DFT results

Q: What does r2SCAN give for WCuSe₄ [#13]?
A: The formation energy per atom is -0.1 eV per atom.

Q: What does PBEsol give for stannite CZGSe [#121] (-2.4% uniaxial strain along [100])?
A: The ΔE vs. the undeformed cell is 1.846 meV atom⁻¹ and the uniaxial stress σ (positive in tension) is -1.135 GPa.

Task: estimate the r²SCAN+rVV10 result for Mo₂W₂Te₃S₃Se₂ [#6].
Answer: me* 0.68 mₑ

Q: What does PBEsol+D3(BJ) give for Ca₄N₂ClI [#166]?
A: The cell volume per atom is 19 A^3/atom.